Calculated properties

SnO$_{2}$(110) (rutile), hydroxylated, with 4.7 terminal OH/nm² and 4.7 bridging OH/nm², surface Sn atom (bonded to 6 O, and to Zn of the adsorbate; 2.1 Å below the adsorbate-free surface's top heavy atom) beside the adsorbed product of the step O-H* + O-ZnEt* → (O)2Zn* + C2H6 (earlier: ZnEt2 binds at O-H and loses Et as C2H6), θ = 0.78 nm⁻²
functional: HSE06 ΔSCF on r²SCAN+rVV10 geometries
remark: its lab check passed, but had no case like this; the product may have lower forms
ΔBE(Sn 3d5/2) vs. the substrate peak: -0.17 eV